[BEEF-vdW (Quantum ESPRESSO)] oxygen chemisorbed on a one-atom-thick iron overlayer on the (111) face of silver at -4.8 percent strain: adsorption energy ΔE_O at θ = 1/4 ML = -3.75 eV, differential O adsorption energy from 1/4 to 1/2 ML = -3.14 eV, E_ads(O) from 1/2 to 1 ML = -2.08 eV, Δφ(θ = 1/4 ML) = 0.40 eV, perpendicular O vibrational frequency at 1/4 ML = 331 1/cm
[PET-MAD (a learned potential)] Ru (21-30) GB with V_Ru (tight site, 2× cell): per-defect segregation energy = -1.24 eV, grain boundary energy (GBE) = 1.77 J/m², GB excess volume = 0.282 Å
[HSE06] B hopping along Si⁰-Si²⁺-O at a Si(001)/SiO2 interface, model A (entry 47: Si-Si 2.36 Å, Si-O-Si 147°) with charge +1: form. energy (ref. atom in c-Si and same-charge host) = 1.70 eV, final-state energy relative to the initial state of the hop = -0.701 eV, migration energy = 1.46 eV
[a tunnelling model on HSE06+SOC] As-for-Si substitution on the amorphous side of the Ti0.33(Si,Ge)0.67/Si0.5Ge0.5 junction (sample 4, site 7, local environment: 4 Ti, 2 Ge, 2 Si): log₁₀(ρ_c in Ω·cm²) = -8.95